{"formula": "Ge3Si7", "sg": "P1, no. 1", "case": "neutral Si vacancy defect (Vac_Si) (site 1 of 7), 30-atom cell, Ge-rich", "xc": "PET-OMat-S (machine-learned potential)", "E_f [eV]": 3.2}
{"formula": "NbZr3C4", "sg": "R-3m, no. 166", "case": "(11-20) surface plane, 4.9 Å film", "xc": "SevenNet-0 (machine-learned potential)", "surface energy γ [J/m2]": 3.1}
{"formula": "matlockite-type BaFI", "sg": "P4/nmm", "case": "(100) surface, 9.2 Å film", "xc": "HSE06@PBE", "computed energy band gap [eV]": 4.6}
{"formula": "MoWS2Se2", "sg": "Pm, no. 6", "xc": "PET-OMAD-S+D3(BJ) (machine-learned potential)", "volume per atom [Å3/atom]": 18}
{"formula": "AlGa5P4As2", "sg": "P3m1, no. 156", "case": "Zn on the Ga site (Zn_Ga) (site 3 of 5), 1 in 15", "xc": "PBEsol+D3(BJ)", "remark": "doubtful: it includes the strain energy of another functional's geometry", "energy of substitution [eV]": 0.8}
{"formula": "MoSi2-type Ni2Ta", "case": "(110) surface plane, 6.7 Å film", "xc": "DFT-PBEsol", "E_vac − E_F [eV]": 4.3}
{"formula": "Ga2LiNaTe4", "sg": "I-4, no. 82", "xc": "DFT-PBE", "harmonic mean of the directional hole effective masses [m0]": 0.392}
{"formula": "BiGa", "sg": "P4/nmm, no. 129", "case": "(100) surface plane, 9.3 Å film", "xc": "DFT-PBE", "E_vac − E_F [eV]": 4.0}
{"formula": "chalcopyrite AgInS2", "sg": "I-42d", "case": "(110) surface, 8.2 Å film", "xc": "DFT-PBEsol", "surface energy γ [J/m2]": 0.4}
{"formula": "Al2GaInN4", "sg": "I-4, no. 82", "case": "(100) surface plane, 9.0 Å film", "xc": "DFT (LDA)", "valence band maximum below the vacuum level [eV]": 5.0}
{"formula": "ZrSn2Se6", "sg": "C2/m", "case": "sheet, 1 layer", "xc": "DFT-PBE", "valence band maximum below the vacuum level [eV]": 5.7}
{"formula": "NiPtGeSi", "case": "(010)-oriented slab, about 12 Å thick", "xc": "WC", "E_vac − E_F [eV]": 4.8}
{"formula": "Al2GaScO6", "sg": "R3, no. 146", "xc": "DFT-PBE", "harmonic mean of the directional hole effective masses [m0]": 1.201}
{"formula": "RbCs3F4", "sg": "Pm-3m, no. 221", "case": "neutral F vacancy defect (Vac_F) (next to 6 Cs), 32-atom cell, from the pure elements", "xc": "DFT-PBE", "remark": "doubtful: it includes the strain energy of another functional's geometry", "E_f [eV]": 6.1}
{"formula": "LiH", "sg": "R-3m, no. 166", "case": "Pb on the Li site (Pb_Li), under -2.4% of biaxial strain in the (111) plane, 1 in 16", "xc": "PET-OMat-S (machine-learned potential)", "energy of substitution [eV]": 4.6}
{"formula": "monoclinic CoGe", "sg": "C2/m", "xc": "DFT-PBEsol", "electronic density of states near the Fermi level (within about 0.2 eV) [states/eV per atom]": 0.551}
{"formula": "CrCl3", "sg": "C2/m", "case": "sheet, 1 layer", "xc": "hybrid DFT (HSE06)", "EA [eV]": 4.4}
{"formula": "B2 CdSc", "case": "(110) surface plane, 7.4 Å film", "xc": "DFT-PBEsol", "surface energy γ [J/m2]": 1.3}
{"formula": "L10 AuAg", "xc": "PET-OMat-S (machine-learned potential)", "volume per atom [Å3/atom]": 18}
{"formula": "Mg4P2Se", "sg": "P4/mmm", "case": "neutral P vacancy, 28-atom cell", "xc": "DFT (r2SCAN)", "electronic density of states near the Fermi level (within about 0.4 eV) [states/eV per atom]": 0.197}
{"formula": "NbTaN2", "sg": "Pmm2, no. 25", "case": "neutral Nb on the Ta site (Nb_Ta) (site 2 of 2), 24-atom cell", "xc": "LDA (VWN)", "electronic density of states near the Fermi level (within about 0.4 eV) [states/eV per atom]": 0.104}
{"formula": "zinc-blende SiC", "xc": "DFT (r2SCAN)", "computed largest energy gap near the Fermi level [eV]": 1.728, "computed energy separation between the highest filled and lowest empty states [eV]": 1.728, "observed": "band gap 2.2 eV (3C, bulk)"}
{"formula": "NaH6Al3Se2O14", "sg": "R-3m, no. 166", "case": "neutral H vacancy defect (Vac_H), 26-atom cell", "xc": "DFT-PBE", "cell spin magnetic moment [μ_B]": 1, "largest single-site spin moment (m_max) [μ_B]": 0.433}
{"formula": "AlInCs2Br4Cl2", "sg": "I4/mmm, no. 139", "case": "(100) surface plane, 7.9 Å film", "xc": "MACE-MPA-0 (machine-learned potential)", "remark": "doubtful: the cells may differ in a second way, such as a distortion that only some of them made, so their differences needn't come from the stated change", "surface energy γ [J/m2]": 0.0}